| compound | symmetry | case | functional | remark | result |
|---|---|---|---|---|---|
| S3 Sc4 Se1 | No. 194 | - | hybrid DFT (HSE06) | - | density of states N(E) averaged over approximately E_F ± 0.4 eV 0.358 states/eV per atom |
| Co2 Si3 V1 | No. 160 | - | DFT (PBEsol) | - | bulk elastic modulus 197 GPa |
| Hf1 In1 N2 | No. 129 | - | vdW-DF2 | - | density of states N(E) averaged over approximately E_F ± 0.4 eV 0.199 states/eV per atom |
| Ag4SnSe5 | - | (001) film, about 8 Å thick, with Zr for the outermost Sn | hybrid DFT (HSE06) | doubtful | density of states N(E) averaged over approximately E_F ± 0.2 eV 0.302 states/eV per atom |
| (100) Ag2 As1 Ba1 Bi1 surface | No. 129 | film thickness 7.0 Å | HSEsol | - | E_vac − E_F 4.33 eV |
| (100) Mo1 Sc2 Si2 surface | No. 127 | film thickness 6.7 Å | r2SCAN+SOC | doubtful: it includes the strain energy of another functional's geometry | surface energy 2.34 J m-2 |
| Ga3N2P | P3m1 | - | r2SCAN+D3(BJ)-ATM | - | calculated band-gap energy 0.00 eV |
| Al2 Ca2 Se5 | No. 164 | Zn dopant on an Al site, 1 out of 8 | PET-OMat-S+D3(BJ) (machine-learned potential) | - | ΔE_sub 0.88 eV |